| compound | case | functional | remark | initial-state ΔBE(O 1s) vs. the O mean in the defect-free film [eV] | initial-state chemical shift of the O 1s XPS binding energy from the same atom's defect-free value [eV] |
|---|---|---|---|---|---|
| a-In-Zn-O (cation ratio In:Zn = 2:1) | O atom (bonded to 4 In; 3.13 Å from the defect) at interstitial H (charge -1; as H on metal; nearest metals Zn at 1.6 Å, Zn at 1.7 Å, In at 3.0 Å, Zn at 3.3 Å and In at 3.4 Å) | r²SCAN | not checked against measurements; a learned potential made the glass; usually not the lowest form at this charge; without the cell's charged background, about 0.2 eV higher per unit of positive charge; with the core hole its sign may differ | 0.14 | 0.04 |